amorphous indium-zinc oxide (1:5 In:Zn), O atom (bonded to 4 Zn; 2.98 Å from the defect) (the higher in shift of 2 such) at interstitial H (charge -1; as a hydroxyl; nearest metals Zn at 2.3 Å, Zn at 2.5 Å, Zn at 2.5 Å, Zn at 2.5 Å and In at 2.8 Å) by DFT-r2SCAN (remark: not checked against measurements; a learned potential made the glass; it may ionize in a larger cell; metals trap two of the electrons, and in HSE06 such forms are almost never as stable as charge +1; includes a lasting rearrangement of the glass; without the cell's charged background, about 0.2 eV higher per unit of positive charge; with the core hole its sign may differ) → initial-state O 1s binding-energy shift (relative to its element's mean in the defect-free film) 0.12 eV, initial-state O 1s binding-energy shift (relative to the same atom without the defect) 0.03 eV
amorphous Ga-Zn oxide (Ga:Zn = 5:1), O atom (bonded to 3 Ga; 3.53 Å from the defect) (the lower in shift of 2 such) at interstitial H (charge -1; as a hydroxyl; nearest metals Ga at 2.4 Å, Ga at 2.6 Å, Ga at 2.7 Å, Zn at 3.0 Å and Ga at 3.2 Å) by DFT-r2SCAN (remark: not checked against measurements; a learned potential made the glass; metals trap two of the electrons; without the cell's charged background, about 0.2 eV higher per unit of positive charge; with the core hole its sign may differ) → initial-state O 1s binding-energy shift (relative to its element's mean in the defect-free film) -0.41 eV, initial-state O 1s binding-energy shift (relative to the same atom without the defect) -0.19 eV
amorphous gallium-zinc oxide (1:1 Ga:Zn), O atom (bonded to 2 Ga and 1 Zn; 3.04 Å from the defect) at an O vacancy holding two H (charge +2; as one H on metal and a hydroxyl; the missing O was bonded to 2 Ga and 1 Zn; nearest metals Ga at 1.7 Å, Ga at 1.9 Å, Zn at 2.3 Å, Zn at 2.7 Å and Ga at 3.4 Å) by DFT-r2SCAN (remark: not checked against measurements; a learned potential made the glass; without the cell's charged background, about 0.2 eV higher per unit of positive charge; with the core hole its sign may differ) → initial-state O 1s binding-energy shift (relative to its element's mean in the defect-free film) -0.03 eV, initial-state O 1s binding-energy shift (relative to the same atom without the defect) -0.01 eV
amorphous gallium-zinc oxide (2:1 Ga:Zn), O atom (bonded to 1 Ga and 3 Zn; 2.41 Å from the defect) at an O vacancy with one H 2.3 Å away (charge -1; as H on metal; the missing O was bonded to 2 Ga and 1 Zn; the metals nearest to the vacant site are Zn at 1.2 Å, Ga at 1.7 Å, Ga at 2.5 Å, Ga at 3.0 Å and Ga at 3.1 Å) by DFT-r2SCAN (remark: not checked against measurements; a learned potential made the glass; metals trap two of the electrons; without the cell's charged background, about 0.2 eV higher per unit of positive charge; with the core hole its sign may differ) → initial-state O 1s binding-energy shift (relative to its element's mean in the defect-free film) 0.21 eV, initial-state O 1s binding-energy shift (relative to the same atom without the defect) 0.07 eV
amorphous indium-gallium oxide (1:5 In:Ga), O atom (bonded to 3 Ga; 3.77 Å from the defect) at interstitial H (charge -1; as H on metal; nearest metals Ga at 1.5 Å, In at 2.5 Å, Ga at 2.8 Å, Ga at 2.9 Å and Ga at 3.2 Å) by DFT-r2SCAN (remark: not checked against measurements; a learned potential made the glass; usually not the lowest form at this charge; without the cell's charged background, about 0.2 eV higher per unit of positive charge; with the core hole its sign may differ) → initial-state O 1s binding-energy shift (relative to its element's mean in the defect-free film) 0.37 eV, initial-state O 1s binding-energy shift (relative to the same atom without the defect) -0.03 eV
amorphous indium-gallium oxide (1:2 In:Ga), O atom (neighbours Ga at 1.85 Å (which has 4 O), Ga at 1.88 Å (4 O), Ga at 1.97 Å (5 O); 2.89 Å from the defect) at interstitial H (charge -1; as H on metal; nearest metals Ga at 1.7 Å, In at 1.9 Å, Ga at 3.0 Å, Ga at 3.3 Å and In at 3.3 Å) by DFT-r2SCAN (remark: not checked against measurements; a learned potential made the glass; usually not the lowest form at this charge; without the cell's charged background, about 0.2 eV higher per unit of positive charge; with the core hole its sign may differ) → initial-state O 1s binding-energy shift (relative to its element's mean in the defect-free film) 0.26 eV, initial-state O 1s binding-energy shift (relative to the same atom without the defect) -0.49 eV
amorphous In-Zn oxide (In:Zn = 2:1), O atom (bonded to 4 In; 3.02 Å from the defect) at an O vacancy holding one H (charge +1; as H on metal; the missing O was bonded to 4 In and 1 Zn; nearest metals Zn at 2.1 Å, In at 2.3 Å, In at 2.3 Å, In at 2.5 Å and In at 2.7 Å) by DFT-r2SCAN (remark: not checked against measurements; a learned potential made the glass; without the cell's charged background, about 0.2 eV higher per unit of positive charge; with the core hole its sign may differ) → initial-state O 1s binding-energy shift (relative to its element's mean in the defect-free film) 0.51 eV, initial-state O 1s binding-energy shift (relative to the same atom without the defect) 0.08 eV
a-InGaZnO (In:Ga:Zn = 1:1:2), O atom (bonded to 1 Ga and 2 Zn; 2.88 Å from the defect) at an O vacancy holding two H (charge +2; as one H on metal and a hydroxyl; the missing O was bonded to 2 In and 2 Zn; nearest metals Zn at 1.9 Å, In at 2.2 Å, In at 2.5 Å, Zn at 2.6 Å and Ga at 3.3 Å) by DFT-r2SCAN (remark: not checked against measurements; a learned potential made the glass; without the cell's charged background, about 0.2 eV higher per unit of positive charge; with the core hole its sign may differ) → initial-state O 1s binding-energy shift (relative to its element's mean in the defect-free film) -0.24 eV, initial-state O 1s binding-energy shift (relative to the same atom without the defect) 0.06 eV
amorphous In-Zn oxide (In:Zn = 1:1), O atom (bonded to 1 In and 3 Zn; 3.16 Å from the defect) at interstitial H (charge -1; as H on metal; nearest metals In at 1.8 Å, Zn at 2.6 Å, In at 3.1 Å, Zn at 3.1 Å and Zn at 3.1 Å) by DFT-r2SCAN (remark: not checked against measurements; a learned potential made the glass; usually not the lowest form at this charge; without the cell's charged background, about 0.2 eV higher per unit of positive charge; with the core hole its sign may differ) → initial-state O 1s binding-energy shift (relative to its element's mean in the defect-free film) -0.37 eV, initial-state O 1s binding-energy shift (relative to the same atom without the defect) -0.01 eV
a-InGaZnO (In:Ga:Zn = 3:1:1), O atom (bonded to 2 In and 2 Zn; 3.18 Å from the defect) at interstitial H (charge -1; as a hydroxyl; nearest metals Zn at 2.5 Å, Ga at 2.7 Å, In at 2.7 Å, Zn at 2.7 Å and In at 2.9 Å) by DFT-r2SCAN (remark: not checked against measurements; a learned potential made the glass; it may ionize in a larger cell; metals trap two of the electrons, and in HSE06 such forms are almost never as stable as charge +1; without the cell's charged background, about 0.2 eV higher per unit of positive charge; with the core hole its sign may differ) → initial-state O 1s binding-energy shift (relative to its element's mean in the defect-free film) -0.37 eV, initial-state O 1s binding-energy shift (relative to the same atom without the defect) -0.09 eV
amorphous In-Zn oxide (In:Zn = 5:1), O atom (bonded to 4 In; 3.35 Å from the defect) at an O vacancy (charge 0; the missing O was bonded to 1 In and 2 Zn; nearest metals Zn at 1.6 Å, Zn at 1.6 Å, In at 1.8 Å, In at 3.1 Å and In at 3.6 Å) by DFT-r2SCAN (remark: not checked against measurements; a learned potential made the glass; with the core hole its sign may differ) → initial-state O 1s binding-energy shift (relative to its element's mean in the defect-free film) -0.05 eV, initial-state O 1s binding-energy shift (relative to the same atom without the defect) -0.02 eV
amorphous gallium-zinc oxide (1:5 Ga:Zn), O atom (bonded to 1 Ga and 3 Zn; 3.16 Å from the defect) at an O vacancy with one H 2.4 Å away (charge -1; as H on metal; the missing O was bonded to 4 Zn; the metals nearest to the vacant site are Zn at 1.6 Å, Zn at 1.6 Å, Zn at 1.8 Å, Zn at 2.3 Å and Zn at 3.2 Å) by DFT-r2SCAN (remark: not checked against measurements; a learned potential made the glass; the structure isn't a minimum in HSE06; it may ionize in a larger cell; metals trap two of the electrons, and in HSE06 such forms are almost never as stable as charge +1; without the cell's charged background, about 0.2 eV higher per unit of positive charge; with the core hole its sign may differ) → initial-state O 1s binding-energy shift (relative to its element's mean in the defect-free film) -0.06 eV, initial-state O 1s binding-energy shift (relative to the same atom without the defect) -0.28 eV
amorphous In-Zn oxide (In:Zn = 1:2), O atom (bonded to 2 In and 2 Zn; 3.94 Å from the defect) at interstitial H (charge -1; as a hydroxyl; nearest metals Zn at 2.4 Å, Zn at 2.5 Å, In at 2.9 Å, Zn at 3.0 Å and In at 3.1 Å) by DFT-r2SCAN (remark: not checked against measurements; a learned potential made the glass; it may ionize in a larger cell; metals trap two of the electrons, and in HSE06 such forms are almost never as stable as charge +1; includes a lasting rearrangement of the glass; without the cell's charged background, about 0.2 eV higher per unit of positive charge; with the core hole its sign may differ) → initial-state O 1s binding-energy shift (relative to its element's mean in the defect-free film) -0.26 eV, initial-state O 1s binding-energy shift (relative to the same atom without the defect) 0.05 eV
amorphous indium-gallium oxide (2:1 In:Ga), O atom (bonded to 2 In and 1 Ga; 3.29 Å from the defect) at an O vacancy holding one H (charge -1; as H on metal; the missing O was bonded to 2 In and 1 Ga; nearest metals In at 1.6 Å, Ga at 1.8 Å, In at 2.2 Å, In at 3.5 Å and In at 3.5 Å) by DFT-r2SCAN (remark: not checked against measurements; a learned potential made the glass; it may ionize in a larger cell; metals trap two of the electrons, and in HSE06 such forms are almost never as stable as charge +1; without the cell's charged background, about 0.2 eV higher per unit of positive charge; with the core hole its sign may differ) → initial-state O 1s binding-energy shift (relative to its element's mean in the defect-free film) -0.29 eV, initial-state O 1s binding-energy shift (relative to the same atom without the defect) -0.03 eV
a-InGaZnO (In:Ga:Zn = 1:4:1), O atom (bonded to 1 In and 2 Ga; 2.69 Å from the defect) at interstitial H (charge +1; as a hydroxyl; nearest metals Ga at 2.4 Å, In at 2.8 Å, Ga at 2.8 Å, Ga at 3.0 Å and In at 3.1 Å) by DFT-r2SCAN (remark: not checked against measurements; a learned potential made the glass; without the cell's charged background, about 0.2 eV higher per unit of positive charge; with the core hole its sign may differ) → initial-state O 1s binding-energy shift (relative to its element's mean in the defect-free film) -0.65 eV, initial-state O 1s binding-energy shift (relative to the same atom without the defect) 0.17 eV
amorphous gallium-zinc oxide (1:2 Ga:Zn), O atom (bonded to 2 Ga and 1 Zn; 2.52 Å from the defect) at an O vacancy (charge +2; the missing O was bonded to 1 Ga and 2 Zn; nearest metals Zn at 2.1 Å, Zn at 2.1 Å, Ga at 2.5 Å, Zn at 2.9 Å and Zn at 3.3 Å) by DFT-r2SCAN (remark: not checked against measurements; a learned potential made the glass; includes a lasting rearrangement of the glass; without the cell's charged background, about 0.2 eV higher per unit of positive charge; with the core hole its sign may differ) → initial-state O 1s binding-energy shift (relative to its element's mean in the defect-free film) 0.62 eV, initial-state O 1s binding-energy shift (relative to the same atom without the defect) 0.82 eV
a-InGaZnO (In:Ga:Zn = 1:3:2), O atom (bonded to 1 In, 1 Ga and 1 Zn; 3.44 Å from the defect) at interstitial H (charge -1; as a hydroxyl; nearest metals Zn at 2.3 Å, Zn at 2.4 Å, Ga at 2.6 Å, In at 2.6 Å and In at 3.0 Å) by DFT-r2SCAN (remark: not checked against measurements; a learned potential made the glass; metals trap two of the electrons, and in HSE06 such forms are almost never as stable as charge +1; without the cell's charged background, about 0.2 eV higher per unit of positive charge; with the core hole its sign may differ) → initial-state O 1s binding-energy shift (relative to its element's mean in the defect-free film) -0.30 eV, initial-state O 1s binding-energy shift (relative to the same atom without the defect) 0.04 eV
amorphous In-Ga-Zn oxide (In:Ga:Zn = 2:1:1), O atom (bonded to 2 In, 1 Ga and 1 Zn; 2.78 Å from the defect) at an O vacancy (charge +2; the missing O was bonded to 1 In and 2 Ga; nearest metals Ga at 1.7 Å, Ga at 2.2 Å, In at 2.3 Å, Zn at 3.1 Å and In at 3.3 Å) by DFT-r2SCAN (remark: not checked against measurements; a learned potential made the glass; includes a lasting rearrangement of the glass; without the cell's charged background, about 0.2 eV higher per unit of positive charge; with the core hole its sign may differ) → initial-state O 1s binding-energy shift (relative to its element's mean in the defect-free film) 0.40 eV, initial-state O 1s binding-energy shift (relative to the same atom without the defect) 0.16 eV
a-InGaZnO (In:Ga:Zn = 1:1:4), O atom (bonded to 2 In and 2 Zn; 3.98 Å from the defect) at an O vacancy (charge +2; the missing O was bonded to 1 In, 1 Ga and 2 Zn; nearest metals Zn at 2.1 Å, Zn at 2.3 Å, Ga at 2.3 Å, In at 2.6 Å and Ga at 2.9 Å) by DFT-r2SCAN (remark: not checked against measurements; a learned potential made the glass; without the cell's charged background, about 0.2 eV higher per unit of positive charge; with the core hole its sign may differ) → initial-state O 1s binding-energy shift (relative to its element's mean in the defect-free film) 0.41 eV, initial-state O 1s binding-energy shift (relative to the same atom without the defect) 0.14 eV
amorphous In-Ga-Zn oxide (In:Ga:Zn = 10:1:1), O atom (bonded to 4 In; 2.72 Å from the defect) at an O vacancy holding one H (charge -1; as H on metal; the missing O was bonded to 4 In; nearest metals In at 2.0 Å, In at 2.5 Å, In at 2.5 Å, Ga at 2.7 Å and In at 3.2 Å) by DFT-r2SCAN (remark: not checked against measurements; a learned potential made the glass; it may ionize in a larger cell; metals trap two of the electrons, and in HSE06 such forms are almost never as stable as charge +1; includes a lasting rearrangement of the glass; without the cell's charged background, about 0.2 eV higher per unit of positive charge; with the core hole its sign may differ) → initial-state O 1s binding-energy shift (relative to its element's mean in the defect-free film) 0.44 eV, initial-state O 1s binding-energy shift (relative to the same atom without the defect) -0.14 eV
low-density a-InGaZnO4 model with ρ = 5.24 g·cm⁻³, O atom (bonded to 2 In, 1 Ga and 1 Zn; 2.78 Å from the defect) at an O vacancy holding one H (charge -1; as H on metal; the missing O was bonded to 1 In, 1 Ga and 1 Zn; nearest metals Ga at 1.5 Å, Zn at 1.7 Å, In at 2.3 Å, Zn at 3.0 Å and Zn at 3.3 Å) by DFT-r2SCAN (remark: not checked against measurements; a learned potential made the glass; it may ionize in a larger cell; metals trap two of the electrons, and in HSE06 such forms are almost never as stable as charge +1; without the cell's charged background, about 0.2 eV higher per unit of positive charge; with the core hole its sign may differ) → initial-state O 1s binding-energy shift (relative to its element's mean in the defect-free film) -0.32 eV, initial-state O 1s binding-energy shift (relative to the same atom without the defect) -0.42 eV
a-InGaZnO (In:Ga:Zn = 2:1:3), O atom (bonded to 1 In and 4 Zn; to 4 Zn without the defect; 3.24 Å from the defect) at interstitial H (charge +1; as a hydroxyl; nearest metals Zn at 2.4 Å, Zn at 2.5 Å, In at 2.5 Å, Ga at 2.7 Å and In at 2.7 Å) by DFT-r2SCAN (remark: not checked against measurements; a learned potential made the glass; includes a lasting rearrangement of the glass; without the cell's charged background, about 0.2 eV higher per unit of positive charge; with the core hole its sign may differ) → initial-state O 1s binding-energy shift (relative to its element's mean in the defect-free film) -0.01 eV, initial-state O 1s binding-energy shift (relative to the same atom without the defect) 0.20 eV
amorphous indium-gallium oxide (1:1 In:Ga), O atom (bonded to 2 In and 1 Ga; 3.41 Å from the defect) at an O vacancy holding two H (charge 0; as two H on metals; the missing O was bonded to 3 In and 1 Ga; nearest metals In at 1.9 Å, In at 2.1 Å, Ga at 2.4 Å, In at 2.5 Å and In at 3.9 Å) by DFT-r2SCAN (remark: not checked against measurements; a learned potential made the glass; with the core hole its sign may differ) → initial-state O 1s binding-energy shift (relative to its element's mean in the defect-free film) -0.32 eV, initial-state O 1s binding-energy shift (relative to the same atom without the defect) -0.15 eV
a-InGaZnO (In:Ga:Zn = 4:1:1), O atom (bonded to 4 In; 2.84 Å from the defect) at interstitial H (charge +1; as a hydroxyl; nearest metals Zn at 2.4 Å, Ga at 2.5 Å, In at 2.6 Å, In at 2.8 Å and In at 2.9 Å) by DFT-r2SCAN (remark: not checked against measurements; a learned potential made the glass; without the cell's charged background, about 0.2 eV higher per unit of positive charge; with the core hole its sign may differ) → initial-state O 1s binding-energy shift (relative to its element's mean in the defect-free film) 0.54 eV, initial-state O 1s binding-energy shift (relative to the same atom without the defect) 0.12 eV
amorphous indium-gallium oxide (3:1 In:Ga), O atom (bonded to 4 In; 2.58 Å from the defect) at an O vacancy holding one H (charge +1; as H on metal; the missing O was bonded to 4 In; nearest metals In at 1.9 Å, In at 2.3 Å, In at 2.6 Å, In at 2.8 Å and In at 3.3 Å) by DFT-r2SCAN (remark: not checked against measurements; a learned potential made the glass; without the cell's charged background, about 0.2 eV higher per unit of positive charge; with the core hole its sign may differ) → initial-state O 1s binding-energy shift (relative to its element's mean in the defect-free film) 0.45 eV, initial-state O 1s binding-energy shift (relative to the same atom without the defect) 0.09 eV
amorphous In-Ga-Zn oxide (In:Ga:Zn = 1:2:1), O atom (neighbours Ga at 1.84 Å (which has 4 O), Ga at 1.90 Å (5 O), In at 2.39 Å (5 O)), defect-free, quenched sample 6 by DFT-r2SCAN (remark: not checked against measurements; a learned potential made the glass) → initial-state O 1s binding-energy shift (relative to its element's mean in the defect-free film) -0.12 eV
amorphous In-Ga-Zn oxide (In:Ga:Zn = 3:2:1), O atom (bonded to 1 In, 1 Ga and 1 Zn; 3.98 Å from the defect) at an O vacancy holding two H (charge 0; as two H on metals; the missing O was bonded to 2 In, 1 Ga and 1 Zn; nearest metals Zn at 1.7 Å, Ga at 2.0 Å, In at 2.8 Å, In at 2.8 Å and In at 3.2 Å) by DFT-r2SCAN (remark: not checked against measurements; a learned potential made the glass; includes a lasting rearrangement of the glass; with the core hole its sign may differ) → initial-state O 1s binding-energy shift (relative to its element's mean in the defect-free film) 0.03 eV, initial-state O 1s binding-energy shift (relative to the same atom without the defect) 0.21 eV
a-InGaZnO (In:Ga:Zn = 5:1:6), O atom (neighbours Ga at 1.86 Å (which has 3 O), Zn at 1.96 Å (4 O), Zn at 2.02 Å (5 O), Zn at 2.03 Å (5 O); 2.9 Å from the defect) at an O vacancy (charge 0; the missing O was bonded to 1 In, 1 Ga and 2 Zn; nearest metals Ga at 1.4 Å, Zn at 1.6 Å, Zn at 1.7 Å, In at 2.7 Å and Zn at 3.3 Å) by DFT-r2SCAN (remark: not checked against measurements; a learned potential made the glass; with the core hole its sign may differ) → initial-state O 1s binding-energy shift (relative to its element's mean in the defect-free film) 0.43 eV, initial-state O 1s binding-energy shift (relative to the same atom without the defect) -0.15 eV
amorphous-phase Ga2O3, O atom (bonded to 3 Ga; 3.90 Å from the defect) at interstitial H (charge -1; as H on metal; nearest metals Ga at 1.6 Å, Ga at 2.5 Å, Ga at 3.0 Å, Ga at 3.2 Å and Ga at 3.3 Å) by DFT-r2SCAN (remark: not checked against measurements; a learned potential made the glass; usually not the lowest form at this charge; includes a lasting rearrangement of the glass; without the cell's charged background, about 0.2 eV higher per unit of positive charge; with the core hole its sign may differ) → initial-state O 1s binding-energy shift (relative to its element's mean in the defect-free film) 0.46 eV, initial-state O 1s binding-energy shift (relative to the same atom without the defect) 0.07 eV
amorphous In-Ga-Zn oxide (In:Ga:Zn = 2:1:2), O atom (bonded to 1 In and 2 Ga; 1.97 Å from the defect) at interstitial H (charge +1; as a hydroxyl; nearest metals Zn at 2.5 Å, Zn at 2.5 Å, Ga at 2.5 Å, In at 2.7 Å and In at 3.2 Å) by DFT-r2SCAN (remark: not checked against measurements; a learned potential made the glass; without the cell's charged background, about 0.2 eV higher per unit of positive charge; with the core hole its sign may differ) → initial-state O 1s binding-energy shift (relative to its element's mean in the defect-free film) 0.10 eV, initial-state O 1s binding-energy shift (relative to the same atom without the defect) 0.22 eV
amorphous-phase In2O3, O atom (bonded to 4 In; 2.58 Å from the defect) at interstitial H (charge -1; as a hydroxyl; nearest metals In at 2.5 Å, In at 2.7 Å, In at 2.9 Å, In at 2.9 Å and In at 3.1 Å) by DFT-r2SCAN (remark: not checked against measurements; a learned potential made the glass; the structure isn't a minimum in HSE06; it may ionize in a larger cell; metals trap two of the electrons, and in HSE06 such forms are almost never as stable as charge +1; without the cell's charged background, about 0.2 eV higher per unit of positive charge; with the core hole its sign may differ) → initial-state O 1s binding-energy shift (relative to its element's mean in the defect-free film) 0.24 eV, initial-state O 1s binding-energy shift (relative to the same atom without the defect) -0.13 eV
a-InGaZnO (In:Ga:Zn = 2:3:1), O atom (bonded to 2 Ga and 1 Zn; to 3 Ga without the defect; 2.54 Å from the defect) at an O vacancy (charge 0; the missing O was bonded to 2 In, 1 Ga and 1 Zn; nearest metals Zn at 1.4 Å, In at 1.8 Å, In at 2.3 Å, Ga at 2.7 Å and Ga at 3.8 Å) by DFT-r2SCAN (remark: not checked against measurements; a learned potential made the glass; with the core hole its sign may differ) → initial-state O 1s binding-energy shift (relative to its element's mean in the defect-free film) 0.31 eV, initial-state O 1s binding-energy shift (relative to the same atom without the defect) 0.10 eV